With r²SCAN, we obtain for cubic barium zirconate (Pm-3m) (+3% biaxial strain in the (001) plane) (remark: doubtful) a reciprocal of the direction-averaged inverse hole effective mass of 1.299 m0.
With PET-OMat-S (machine-learned potential), we obtain for HfVSi (F-43m) (remark: without LO-TO splitting) a top zone-centre optical mode of 253 cm-1.
Calculations on 4H-zinc sulfide (P6_3mc) with r2SCAN+rVV10 yield a calculated minimum direct band gap of 2.539 eV. Experiment gives it a band gap of 3.85 eV (4H).
Calculations on Ge4S3Se5 (C2) (+1% biaxial strain in the (001) plane) with GGA-PBE yield a distance from Ge to its farthest first-shell neighbor of 2.401 angstrom and a strain along the (001) plane normal of -0.239 %.
With GGA-PBE, we obtain for HfSnS4 (Cmmm) (-1% biaxial strain in the (001) plane) a lattice parameter a of 8.473 angstrom, a cell parameter along the b axis of 8.624 angstrom, a unit cell dimension c of 3.794 angstrom, a mass per unit volume of 5.096 g/cc, an average nearest-neighbor distance of 2.524 angstrom and a minimum distance from Hf to its nearest neighbors of 2.515 angstrom.
With Stillinger-Weber (force field), we obtain for wurtzite zinc selenide (P6_3mc) (+3% biaxial strain in the (0001) plane) a strain energy per atom of 14.99 meV atom⁻¹ and a mean in-plane stress σ_∥ (positive = tensile) of 3.644 GPa.
Calculations on Ga3AlBi4 (R3m) with PET-OMAD-S (machine-learned potential) yield a single-crystal elastic constant C44 of 14.57 GPa.
Calculations on MnFePtCo5 (Pmmm) (-3.6% uniaxial strain along [001]) with BLYP yield a DOS within ~0.2 eV of E_F of 1.540 states/eV per atom, an electron spin polarization in an energy window around E_F of 2.64 % and a max. atomic spin moment m_s of 2.452 Bohr magnetons.
With DFT-LDA, we obtain for MoCrS6 (Fm-3m) a net magnetization of 0.11 μ_B/atom.
With GGA-PBE, we obtain for a sheet of In2SeS (remark: doubtful) an ionization potential (IP) of 6.03 eV.
Calculations on NbTa2Al6 (C222) with rSCAN yield a calculated E_g of 0.00 eV.
With r²SCAN, we obtain for Bi4O4TeSe (Cmmm) (+1% uniaxial strain along [010]) a lattice parameter a of 5.571 angstrom, a cell parameter along the b axis of 12.68 angstrom, a unit cell dimension c of 5.572 angstrom, a mass per unit volume of 9.335 g/cc, an average nearest-neighbor distance of 2.543 angstrom and a minimum distance from Te to its nearest neighbors of 3.381 angstrom.
Calculations on Mg4TeO7 (F-43m) with PBEsol+D3 (remark: doubtful) yield a reciprocal of the direction-averaged inverse hole effective mass of 2.120 m0.
Calculations on a sheet of WMoSe4 (+4% biaxial strain in its plane) with GFN1-xTB (tight binding) yield a lowest Γ-point phonon frequency excluding acoustic modes (imaginary reported as negative) of 82.22 cm-1.
Calculations on Ti3Nb3C4 (P3m1) with DFT-LDA yield a cell volume per atom of 12.2 A^3/atom.
Calculations on Ge2Sc2Te5 (P-3m1) with rev-vdW-DF2 yield a heat of formation of -0.70 eV atom⁻¹.
With GGA-PBE, we obtain for NiCo2Al6 (P4/mmm) (at 4 GPa) a cell volume per atom of 14.6 A^3/atom.
With CHGNet 0.3.0 (machine-learned potential), we obtain for MnP-type nickel monosilicide (Pnma) (+2.4% uniaxial strain along [001], other dimensions held) (remark: doubtful: it relaxed to a cell whose proportions differ from the given one's by over 8%) a strain energy per atom of 3.308 meV atom⁻¹ and a tension-positive uniaxial stress of 3.467 GPa.
Calculations on TiReSe4 (P-6m2) with PBE+D3(BJ) yield a mass per unit volume of 7.534 g/cc, an average nearest-neighbor distance of 2.533 angstrom, a lattice parameter a of 3.393 angstrom, a unit cell dimension c of 12.15 angstrom and a ⟨d⟩ from the Ti site to its 6 NNs of 2.545 angstrom.
With PET-OMat-S (machine-learned potential), we obtain for Ti2AlN3 (P-3m1) a single-crystal elastic constant C44 of 176.5 GPa.
Calculations on HfVC (P3m1) with GGA-PBEsol (remark: doubtful: it includes the strain energy of another functional's geometry) yield a heat of formation of -0.47 eV atom⁻¹.
Calculations on RuCo3NiSi10 (Cm) (+1% uniaxial strain along [010]) with r²SCAN yield a calculated E_g of 0.00 eV.
With RPBE, we obtain for TiWN (P3m1) a cell volume per atom of 12.5 A^3/atom.
Calculations on Nb4Cr4CN3 (Amm2) (+2.25% shear strain between [100] and [010]) with GGA-PBEsol yield a DOS within ~0.4 eV of E_F of 0.419 states/eV per atom, a strain energy per atom of 5.193 meV atom⁻¹ and a shear stress component of 6.665 GPa.